Computed values

* Rb2NiFeO4 (I-4): PBE formation energy -1.3 eV/atom
* CsIrF6 (R-3): r2SCAN formation energy -2.2 eV/atom
* orthorhombic Al₂PtMg (Cmcm): r2SCAN formation energy -0.8 eV/atom
* monoclinic MgSrP₂Se₆ (Pc): r2SCAN+rVV10 formation energy -0.9 eV/atom
* orthorhombic CoCsO₂ (P2₁2₁2₁): r2SCAN+rVV10 formation energy -1.5 eV/atom
* orthorhombic Mn₂CoK₂S₄ (C222): r2SCAN+rVV10 formation energy -1.1 eV/atom
* orthorhombic Fe₂B (Pnnm): PBE formation energy -0.1 eV/atom; vs measured: Fe2B (tetragonal, I4/mcm): formation enthalpy -71.2 kJ/mol
* 8H-SiC (P63mc): r2SCAN formation energy -0.3 eV/atom; vs measured: SiC (phase not stated): formation enthalpy -15 kcal/mol (298 K)
* hexagonal Bi₂AgCuBa₂ (P-6m2): HSE06 formation energy -0.8 eV/atom
* marcasite-type NaO₂: HSE06 formation energy -0.8 eV/atom; vs measured: NaO2 (Fm-3m): formation enthalpy -260.2 kJ/mol, or -0.8989 eV/atom (298 K)
* monoclinic Al₂SiO₂N₂ (P2/m): r2SCAN formation energy -2.2 eV/atom
* tetragonal Cs₂Si₂Se₅ (I-42m): HSEsol formation energy -0.9 eV/atom